Simulation summary

the gas-phase reaction ZrCp2(OiPr)2 → ZrCp2H(OiPr) + Me2CO was studied in transition-state theory on r²SCAN-D4//PBE0-D3(BJ) (remark: not checked against measurements), where its base-10 logarithm of the high-pressure limiting rate constant (in s⁻¹) at 200 °C equals -8.7, its base-10 logarithm of the high-pressure limiting rate constant (in s⁻¹) at 300 °C equals -4.8 and its base-10 logarithm of the high-pressure limiting rate constant (in s⁻¹) at 400 °C equals -2.1.
Within DFT (PBEsol), the band of the C-H stretch of CH3 bonded to N (the 3rd highest in wavenumber of 3 such; 3 modes per cell) at the reacting site after the step N-H* + SiMe2(NMe2)2 → N-SiMe(NMe2)2* + CH4 on (0001)-oriented β-Si3N4 with 6.0 NH2 and 6.0 NH surface species per nm² (1.5 nm² per periodic cell) (remark: the product may have lower forms) is found to have a mean length of the bonds involved in the stretch of 1.115 Å.
the head-to-tail 90° domain boundary parallel to (011) in orthorhombic HfO2 (space group Pca21) (a twin that exchanges b and c, by the operation (-a,c,b)) was studied in HSE06 on r²SCAN+rVV10 geometries (remark: not checked against measurements), where its domain wall energy density equals 593.1 mJ/m² and its rigid-wall hopping barrier for one step, O staying in its cation tetrahedron equals 118.3 mJ/m².
Within scalar-relativistic LDA, an isolated H⁰–Co⁰ atom pair (ΔE = E_pair − ΣE_atom, lowest electronic state identified) (remark: not checked against measurements) is found to have an interaction energy ΔE_int at 0.6 Å of 30.50 eV, an interaction energy ΔE_int at 0.7 Å of 16.20 eV, an interaction energy ΔE_int at 0.8 Å of 8.148 eV, an interaction energy ΔE_int at 0.9 Å of 3.417 eV, an interaction energy ΔE_int at 1 Å of 0.462 eV and an interaction energy ΔE_int at 1.1 Å of -1.313 eV.